Simulation summary

Formula  Symmetry  Case  Functional  Result
AsIn₃PSb  Imm2, No. 44  -  PBE  bulk modulus 47 GPa
intermetallic Fe₃Ni₅  Pmm2, No. 25  under biaxial strain of -1% in the (001) plane  PBE  lattice constant a 2.483 Å; lattice constant b 6.982 Å; lattice constant c 5.114 Å; density 8.634 g/cm³; mean distance to the nearest neighbour 2.474 Å; shortest distance from Ni to its first shell of neighbours 2.461 Å